Zr$_6$GeSb$_2$ [P31m], neutral antisite Zr on the Sb sublattice (Zr$_{Sb}$), 27-atom supercell by HSE => density of states within about 0.4 eV of the Fermi energy 0.491 states/eV per atom
ZrMn$_6$Ge$_6$(10$\bar{1}$1) surface [P6/mmm], t$_{film}$ = 7.7 Å by r²SCAN => density of states within about 0.2 eV of the Fermi energy 0.571 states/eV per atom, spin polarisation in the vicinity of the Fermi level 5.34 %, maximum site-projected spin moment 3.606 μB
TaMoSiC$_3$ [P3m1], Ge incorporated on the C sublattice (Ge$_{C}$) (next to 3 Mo and 1 Ta), substituted fraction x = 1/12 by TM (remark: doubtful: it includes the strain energy of another functional's geometry) => substitutional energy 0.68 eV
Ti$_4$Pt$_3$NiGe$_4$ [R3m] by HSEsol => calculated largest energy gap near the Fermi level 1.256 eV, calculated energy separation between the highest filled and lowest empty states 1.256 eV
NbW$_2$MoB$_4$ [Amm2] by LAK => density of states within about 0.4 eV of the Fermi energy 0.356 states/eV per atom
La$_2$AsSe(001) surface [I4$_1$/amd], t$_{film}$ = 6.1 Å by r²SCAN => density of states within about 0.2 eV of the Fermi energy 0.496 states/eV per atom
CaMg$_2$CdTeSe$_3$ [Immm] by r²SCAN => hole conductivity effective mass (directional harmonic mean) 0.508 mₑ
Nb$_4$Ru$_5$Ir(100) surface [P$\bar{1}$], t$_{film}$ = 8.9 Å by r²SCAN => density of states within about 0.2 eV of the Fermi energy 0.667 states/eV per atom
Ti$_3$Ir$_2$NiSi$_3$ [P$\bar{6}$2m] by MACE-MPA-0 (machine-learned potential) => isotropic shear modulus μ (Hill approximation) 72.80 GPa, Hill Young's modulus E$_H$ 191.7 GPa, elastic constant C$_{11}$ 337.4 GPa, elastic constant C$_{12}$ 172.3 GPa, elastic constant C$_{13}$ 133.3 GPa, elastic constant C$_{33}$ 164.7 GPa
CuAu-type NiPt, As incorporated on the Ni sublattice (As$_{Ni}$), 25% As-doped by GGA-PBEsol => cell length a 2.720 Å, lattice parameter c 3.622 Å, avg. dopant–NN distance (12 neighbors) 2.668 Å, relative change in volume per atom 4.331 %
La2Ni3GaGe4 [P-4m2], neutral Ge interstitial, 30-atom cell, from the pure elements by HSE (remark: doubtful: it includes the strain energy of another functional's geometry) => E$_{form}$ 2.58 eV
Pb$_4$SnSSe$_4$(11$\bar{2}$0) surface [R3m], t$_{film}$ = 4.3 Å by r²SCAN => electron affinity (EA) 3.13 eV
TaSnSe$_2$ [P$\bar{6}$m2] by OFR2 => density of states within about 0.4 eV of the Fermi energy 0.408 states/eV per atom
FrBe$_2$BO$_3$F$_2$ [R32], neutral Fr vacancy (V$_{Fr}$), 36-atom supercell, referenced to the pure elements by LAK (remark: doubtful: it includes the strain energy of another functional's geometry) => E$_{form}$ 6.83 eV
MgTiIrAl(110) surface [F$\bar{4}$3m], t$_{film}$ = 8.8 Å by DFT-LDA => work function Φ 4.14 eV
Co$_2$Ni$_3$Al$_2$ [C2/m] by AM05 => calculated electronic band gap 0.00 eV